Computed values

When hexagonal InV₄C₂As in P6̄m2, #187 is calculated with HSE, the bulk modulus is 193 GPa. When monoclinic NbMoAs₃ in C2/m, #12 is calculated with GGA-PBEsol, the bulk modulus is 112 GPa. We ran r²SCAN on tetragonal CuK₅O₂Te in P4/mmm, #123 and found that its bulk modulus is 25 GPa. When cubic ZrBa₆O₈ in Fm3̄m, #225 is calculated with r²SCAN, the bulk modulus is 80 GPa. We ran r²SCAN on monoclinic ScYLi₂Se₄ in P2/m, #10 and found that its bulk modulus is 47 GPa. When MgPd2Ag in P4/mmm is calculated with optB88-vdW, the bulk modulus is 113 GPa. When trigonal In₂CN₂O₂ in P3̄m1, #164 is calculated with SevenNet-l3i5 (machine-learned potential), the bulk modulus is 108 GPa. When rhombohedral CuRhMg₂O₆ in R3, #146 is calculated with PET-OMat-S (machine-learned potential), the bulk modulus is 146 GPa. When cubic Ga₇Ti in Fm3̄m, #225 is calculated with GGA-PBEsol, the bulk modulus is 80 GPa. When Ta2Mo3 in I4/mmm is calculated with PET-OMat-S (machine-learned potential), the bulk modulus is 231 GPa. When trigonal Al₂Ga₂As₃Sb in P3m1, #156 is calculated with GFN1-xTB (tight binding), the bulk modulus is 60 GPa. We ran PBEsol0 on rhombohedral MoAl₆O₁₂ in R3̄, #148 and found that its bulk modulus is 251 GPa. We ran EAM (force field) on tetragonal Pt₈Mg in I4/mmm, #139 and found that its bulk modulus is 240 GPa. When cubic HgCa₃O in Pm3̄m, #221 is calculated with PET-OMat-S (machine-learned potential), the bulk modulus is 49 GPa. When tetragonal SrK₂Sb₂O₇ in I4/mmm, #139 is calculated with GGA-PBEsol, the bulk modulus is 94 GPa. When hexagonal Pt₂NiCo in P6̄m2, #187 is calculated with SevenNet-l3i5 (machine-learned potential), the bulk modulus is 212 GPa. We ran GGA-PBEsol on hexagonal zinc carbodiimide in P6₃/mmc, #194 and found that its bulk modulus is 124 GPa. When cubic AuRh₇ in Fm3̄m, #225 is calculated with HSE, the bulk modulus is 266 GPa. When tetragonal RhCr₅ in P4/mmm, #123 is calculated with SevenNet-0 (machine-learned potential), the bulk modulus is 222 GPa. When tetragonal GaNi₈ in I4/mmm, #139 is calculated with r²SCAN, the bulk modulus is 209 GPa. We ran GGA-PBEsol on Fe5Sn in P4/mmm and found that its bulk modulus is 146 GPa. When tetragonal AlCdPd₂Sr in I4̄m2, #119 (using the SrPd₂GaAl cell parameters) is calculated with r²SCAN, the bulk modulus is 103 GPa. When Ca3Ag2Al in P4/mmm is calculated with PET-OMat-S (machine-learned potential), the bulk modulus is 37 GPa. When cubic AlAgCuTa in F4̄3m, #216 is calculated with MACE-MPA-0 (machine-learned potential), the bulk modulus is 152 GPa. We ran EAM (force field) on tetragonal CuAu₃ in I4/mmm, #139 and found that its bulk modulus is 158 GPa. When orthorhombic Rh₂Ta in Immm, #71 is calculated with PET-OMat-S (machine-learned potential), the bulk modulus is 227 GPa. When cubic mercuric telluride in F4̄3m, #216 is calculated with Stillinger-Weber (force field), the bulk modulus is 42 GPa. In the lab, it shows a bulk modulus of 42.3 GPa (zincblende). When monoclinic In₃Al₅Cu₄Cr₂ in C2, #5 is calculated with PET-OMat-S (machine-learned potential), the bulk modulus is 85 GPa. We ran PET-MAD-S 1.6 (machine-learned potential) on rhombohedral Hg₄ZnMg₂Te₇ in R3m, #160 and found that its bulk modulus is 39 GPa. We ran SevenNet-l3i5 (machine-learned potential) on tetragonal Ir₆CrV in P4/mmm, #123 and found that its bulk modulus is 326 GPa. We ran PET-OMat-S (machine-learned potential) on monoclinic Ti₂NiTe₄ in C2/m, #12 and found that its bulk modulus is 63 GPa. When tetragonal Al₄Mn₃PdY₂ in P4̄m2, #115 is calculated with r²SCAN, the bulk modulus is 80 GPa.